Calculated properties

La on Zr's site in amorphous ZrB2, mean over sites by RPBE on r2SCAN geometries (remark: not checked against measurements; a learned potential made the glass; sites were chosen for an easy hop of the host's atom) => defect-pair binding energy with a neighbouring V_Zr (positive: attractive, negative: repulsive) 0.51 eV, vacancy exchange barrier with a neighboring Zr vacancy 0.60 eV, vacancy-hop activation energy relative to Zr self-diffusion (migration barrier difference minus binding energy) -1.38 eV
Zr-site Pd in amorphous Ru50Zr50, site-averaged by PBEsol on r2SCAN geometries (remark: not checked against measurements; a learned potential made the glass; only 1 site gave a value; sites were chosen for an easy hop of the host's atom) => defect-pair binding energy with a neighbouring V_Zr (positive: attractive, negative: repulsive) 0.04 eV